crystal	symmetry	case	theory	energy of formation [eV per atom]
AgF3	C2/c	-	r2SCAN meta-GGA	-1.16
Ho6WO12	R-3	-	DFT (PBE)	-3.35
monoclinic BH$_6$LiN$_2$	C2, #5	-	HSE06 hybrid DFT	-0.46
triclinic F$_7$Fe$_5$H$_3$O$_3$	P1, #1	-	r2SCAN+U	-2.01
monoclinic AgF$_6$K$_2$Tl	P2$_1$/c, #14	-	r2SCAN meta-GGA	-2.29
Au3Pb2P2	R-3m	-	r2SCAN meta-GGA	-0.04
monoclinic ClI$_3$Pt	Pc, #7	-	r2SCAN+rVV10	-0.29
monoclinic AsCsSn	C2/m, #12	-	r2SCAN+rVV10	-0.52
monoclinic AuBiS$_2$	P2$_1$/m, #11	-	r2SCAN+rVV10	-0.22
orthorhombic CO$_5$Tl$_2$	Fmm2, #42	-	r2SCAN+rVV10	-1.01
LaCI	C2/m	-	HSE06+D3	-1.04
orthorhombic Ca$_3$In$_2$Ni$_9$Zn$_4$	Cmmm, #65	-	r2SCAN meta-GGA	-0.24
monoclinic B$_3$FO$_4$	Pc, #7	-	r2SCAN+rVV10	-2.61
tetragonal BaMgSn	P4/nmm, #129	-	r2SCAN+rVV10	-0.71
rhombohedral AlLuN$_2$	R$\bar{3}$m, #166	-	HSEsol	-1.54
La2Au7Sb3	C2/m	no spin	r2SCAN meta-GGA	-0.56